First-principles data

- TaSnSe2 (tantalum tin selenide) (space group P63/mmc): AM05 formation enthalpy -0.6 eV atom⁻¹